## tetragonal RhNi2Hf in P4/mmm
GGA-PBEsol results
total magnetic moment per atom: 0.0 μB per atom

## tetragonal PdOsNb6 in I4/mmm
r²SCAN results
total magnetic moment per atom: 0.0 μB per atom

## orthorhombic Zn15PbBa8O24 in Fmm2
r2SCANh results
total magnetic moment per atom: 0.0 μB per atom

## orthorhombic Mn5GeSi2 in Cmcm
r²SCAN results
total magnetic moment per atom: 1.8 μB per atom

## trigonal Cu2YLiSb2 in P-3m1
r2SCAN+rVV10 results
total magnetic moment per atom: 0.0 μB per atom

## monoclinic Zr2Sc2N3 in C2/m
r²SCAN results
total magnetic moment per atom: 0.0 μB per atom

## NaAgF4 in I4/mcm
r2SCAN+rVV10 results
total magnetic moment per atom: 0.0 μB per atom

## zinc-blende BePo in F-43m
r2SCAN+rVV10 results
total magnetic moment per atom: 0.0 μB per atom

## tetragonal Au2ZnO4 in I41/amd
GGA-PBEsol results
total magnetic moment per atom: 0.0 μB per atom

## Zr2AlC MAX phase in P63/mmc
GGA-PBEsol results
total magnetic moment per atom: 0.0 μB per atom

## rhombohedral HgMg4Se5 in R3m
r2SCAN+rVV10 results
total magnetic moment per atom: 0.0 μB per atom

## monoclinic W2TmCsO8 in C2/c
HSE results
remark: 4f moments left out
total magnetic moment per atom: 0.0 μB per atom